Simulation summary

| formula | space group | case | theory | remark | substitution energy E_sub [eV] |
|---|---|---|---|---|---|
| CrLiRbO4 | #173 | F dopant on an O site (FO) (5-fold site), 1/24 substitution | r²SCAN | doubtful | -0.52 |
| PdSrGe3 | #107 | Cu dopant on a Pd site (CuPd), 1/5 substitution | HSE | - | 1.35 |
| InSiTe3 | P-31m | Pt substituting for Si, 1 in 6 | HSE | doubtful: it includes the strain energy of another functional's geometry | 1.06 |
| InGaPSb | P3m1 | As substituting for Sb, 1 in 9 | r²SCAN | - | -0.40 |
| Pb4SnS5 | C2/m | As substituting for S (next to 5 Pb and 1 Sn), 1 in 15 | MS-PBEl | doubtful: it includes the strain energy of another functional's geometry | 1.00 |
| B5P2As2Sb | #44 | Hg dopant on a B site (HgB) (next to 2 As and 2 Sb), 1/25 substitution | PET-OMat-S (machine-learned potential) | - | 3.06 |
| KSrRhH6 | F-43m | Ir substituting for Rh, 1 in 8 | GGA-PBEsol | - | -0.46 |
| CdSr2O3 | #44 | Ga dopant on a Cd site (GaCd), 1/5 substitution | optB88-vdW | doubtful: it includes the strain energy of another functional's geometry | -0.04 |
| IrB | P63/mmc | O substituting for B, 1 in 16 | GGA-PBEsol | - | 1.90 |
| Ba4Mg3 | I4/mmm | Sr substituting for Ba (4-fold site), 1 in 20 | SevenNet-l3i5 (machine-learned potential) | - | 0.09 |
| MoW2NbB4 | #38 | C dopant on a B site (CB) (site 1 of 3), 1/12 substitution | PET-OMat-S (machine-learned potential) | - | 2.28 |
| FeSi-type AlPt | - | Ag dopant on a Pt site (AgPt), 1/16 substitution | DFT-LDA | doubtful: it includes the strain energy of another functional's geometry | 1.55 |
| TaCu2LiSe4 | #111 | Hf dopant on a Ta site (HfTa), 1/4 substitution | MS1 | doubtful: it includes the strain energy of another functional's geometry | -0.27 |
| Pt7Ti | #12 | Nb dopant on a Ti site (NbTi), 1/4 substitution | PET-OMat-S (machine-learned potential) | - | 0.84 |
| Ti2Co3Ni | R-3m | Sc substituting for Ti, 1 in 8 | GGA-PBEsol | - | -0.09 |
| MgSc2Al9 | P4/mmm | W substituting for Sc, 1 in 8 | r2SCAN+SOC | - | 2.23 |
| In2Al2AsSb3 | Cm | Ge substituting for As (next to 3 Al and 1 In), 1 in 6 | r²SCAN | doubtful | 1.05 |
| MoZrTi2C4 | #160 | Lu dopant on a Zr site (LuZr), 1/4 substitution | HSE | - | 1.21 |
| Sr4GaSi3 | Pmm2 | Al substituting for Si (site 1 of 3), 1 in 12 | PET-OMat-S (machine-learned potential) | - | 0.50 |
| Cr2Y2CSi2 | #12 | Sb dopant on a Si site (SbSi), 1/8 substitution | BEEF-vdW | doubtful: it includes the strain energy of another functional's geometry | 0.90 |
| Pd5HgSe | P4/mmm | Te substituting for Se, 1 in 4 | GGA-PBEsol | - | -0.13 |
| K2Cu2GeS4 | P2/c | Si substituting for Ge, 1 in 4 | HSE | doubtful: it includes the strain energy of another functional's geometry | -1.07 |
| Mn6SmGe6 | #191 | Al dopant on a Ge site (AlGe) (site 2 of 3), 1/18 substitution | GGA-PBEsol | doubtful | 0.89 |
| Bi2Si3O9 | #176 | Ag dopant on a Bi site (AgBi), 1/4 substitution | GGA-PBEsol | - | 5.58 |